Simulation summary

monoclinic Cd₄Pt₄SiGe₃ (#6)
functional: WC
remark: doubtful: it includes the strain energy of another functional's geometry
mixing enthalpy with respect to Pnma CdPtSi and Pnma CdPtGe: -1.050 meV/atom